When trigonal BiCdI6Rb (P312, no. 149) (external pressure of 6 GPa) is calculated with r2SCAN+D3(BJ)-ATM, the calculated direct band gap is 2.858 eV. When γ-Ge3N4 (Fd-3m) (+2% uniaxial strain along [001], other dimensions held) is calculated with HSE, the calculated direct band gap is 3.327 eV and the stress along the uniaxial loading direction (positive for tension) is 7.915 GPa.